{"compound": "TiO(SO4)", "space_group": "Pnma, no. 62", "method": "HSE06", "computed minimum direct band gap [eV]": 3.77, "theoretical density [g/cm^3]": 2.78, "decomposition energy (negative if stable) [meV/atom]": -44, "measured": "TiO(SO4) (orthorhombic, Pmn21): density = 2.96 g/cm³"}
{"compound": "LaTaO4", "space_group": "Pbcm, no. 57", "method": "r2SCAN", "theoretical density [g/cm^3]": 7.67, "decomposition energy (negative if stable) [meV/atom]": 19, "E_coh per atom [eV per atom]": 7.38}
{"compound": "SmAlO3", "space_group": "Pnma, no. 62", "method": "HSE06", "remark": "4f levels left out", "computed energy band gap [eV]": 6.19}
{"compound": "ordered ZnIn0.5Al1.5Se4", "space_group": "P-4, no. 81", "method": "r2SCAN+rVV10", "formation energy from the elements [eV per atom]": -0.91}